Computed values

Q: What does SevenNet-0 (machine-learned potential) give for Sb2FeGaO6 (R3)?
A: The atomic volume is 13.1 A^3/atom.

Q: What does GFN1-xTB (tight binding) give for PbGe9 (Imm2)?
A: The calculated bandgap energy is 0.00 eV.

Task: estimate the LDA result for Al2GaInP4 (Cm).
Answer: formation energy from the elements -0.47 eV/atom

Task: estimate the PBE+U result for Ti2Gd2O5Te2 (I4/mmm).
Answer: net magnetic moment μ 1.28 μB/atom

Q: What does r²SCAN+rVV10 give for cubic perovskite MoPbO3?
A: The atomic volume is 12.7 A^3/atom.

Q: What does MACE-MPA-0 (machine-learned potential) give for MoHfN2 (P-3m1) (biaxially strained by -2% in the (10-10) plane)?
A: The atomic volume is 11.1 A^3/atom.

Q: What does LDA give for PZT 50/50 (P4/mmm)?
A: The formation energy from the elements is -2.71 eV/atom.

Q: What does PBEsol give for Hg2PCl (R3m)?
A: The atomic volume is 27.8 A^3/atom.